Calculated properties

- La8As3PS4 (R-3m), Se substituting for S (site 2 of 2), 1 in 8: PET-OMAD-S (machine-learned potential) ΔE_sub 0.40 eV
- TaSnS3Se (P3m1), nitrogen replacing sulfur (site 2 of 3), 1 in 12: rev-vdW-DF2 (remark: doubtful: it includes the strain energy of another functional's geometry) ΔE_sub 2.26 eV
- Pt5GaBi (P4/mmm), tin replacing bismuth, 1 in 4: N12 (remark: doubtful: it includes the strain energy of another functional's geometry) ΔE_sub -1.07 eV
- β-yttrium disilicate, molybdenum replacing silicon, 1 in 6: DFT-PBEsol ΔE_sub 4.90 eV
- HfSi2C3 (P3m1), indium replacing silicon (site 3 of 4), 1 in 16: DFT-PBEsol ΔE_sub 3.41 eV
- Sb4Te3 (R-3m), calcium replacing antimony (6-fold site), 1 in 16: PET-OMat-S (machine-learned potential) ΔE_sub -2.88 eV
- TiVW4N6 (Pm), carbon replacing nitrogen (site 4 of 6), 1 in 12: DFT-PBEsol ΔE_sub 0.53 eV
- NiAgCu2In8 (C222), cadmium replacing copper (next to 8 In and 2 Ni), 1 in 6: DFT-PBEsol ΔE_sub 0.46 eV
- ordered Hf1.5Zr0.5BiP (P3m1), scandium replacing zirconium, 1 in 4: PET-MAD-S 1.6 (machine-learned potential) ΔE_sub -0.31 eV
- LaIrSbO6 (P312), N substituting for O, 1 in 18: BLYP (remark: doubtful: it includes the strain energy of another functional's geometry) ΔE_sub 3.08 eV
- ordered Sn0.4Ge0.2Si0.4 (P1), arsenic replacing silicon (site 2 of 4), 1 in 12: DFT-PBEsol ΔE_sub 0.29 eV
- ordered PbS0.375Se0.375Te0.25 (Pm), indium replacing lead (site 1 of 8), 1 in 16: PET-OMAD-S (machine-learned potential) ΔE_sub 0.32 eV
- Y2Ni12P7 (P-6), S substituting for P (3-fold site), 1 in 14: DFT-HSE06 (remark: doubtful: it includes the strain energy of another functional's geometry) ΔE_sub 0.61 eV
- Hf6Fe5Rh (C2/m), Zr substituting for Hf (next to 6 Fe, 6 Hf and 2 Rh), 1 in 12: MACE-MPA-0 (machine-learned potential) ΔE_sub 0.27 eV
- Ga6NP3As2 (Pm), Hg substituting for Ga (site 5 of 6), 1 in 12: r2SCAN+D3(BJ) ΔE_sub 1.40 eV
- Hf4AlP (I422), zirconium replacing hafnium, 1 in 16: PET-MAD-S 1.6 (machine-learned potential) ΔE_sub -0.10 eV